formula & case & functional & remark & C_Q(¹⁷O) [MHz] & electric-field-gradient (EFG) asymmetry η \\
\hline
a-InGaZnO$_{4}$ (cooling rate 3 K/ps) & O atom (bonded to 2 In and 1 Zn; 3.55 Å from the defect) at an O vacancy (charge +2; the missing O was bonded to 2 Ga and 2 Zn; nearest metals Ga at 2.1 Å, Zn at 2.2 Å, Zn at 2.3 Å, Ga at 2.3 Å and In at 3.4 Å) & r2SCAN & such values missed their lab check; a learned potential made the glass & 5.43 & 0.46 \\